First-principles data

PBEsol+DMFT run on BaLuFe2O5 (space group P4/mmm, no. 123) finished: maximum long-time d-shell magnetic moment in the paramagnetic phase = 4.056 μ_B, largest equal-time local magnetic moment of any d shell = 4.126 μ_B